Computed values

When Ag4S5SeTe2 in Amm2 is calculated with HSE06 hybrid DFT, the computed band-gap energy (incl. SOC) is 0.00 eV.